| Crystal | Symmetry | Method | Result |
|---|---|---|---|
| MgSHI | P6_3mc, #186 | r2SCAN+rVV10 shifted to the HSE06 gap | n_∞ 2.02; high-frequency dielectric constant 4.08; real part of the complex refractive index at 589 nm 2.08; long-wavelength refractive-index anisotropy 0.003; 589 nm birefringence 0.005; Abbe's number 24 |
| Ga4Pd6Ba | P-6m2, #187 | r2SCAN | unscreened Drude plasma energy 3.67 eV; lowest of the three principal unscreened plasma energies 3.59 eV; ħω of the lowest plasmon 11.77 eV; localised surface plasmon Q factor (−ε_1/ε_2) for 633 nm light 0.20; solar energy absorption of an opaque layer 40 %; T_lum (film thickness 10 nm) 28 % |